G0W0@HSE06 gives MnAl3Sb3Se (R3m) (start: HSE06) a QP energy gap Eg from HSE06-based G0W0 of 2.07 eV, a minimum spin-conserving direct band gap (HSE06+G0W0) of 2.12 eV, a CBM exchange splitting (G0W0, HSE06 starting point) of 0.00 eV and a valence band edge spin splitting (HSE06+G0W0) of 0.00 eV.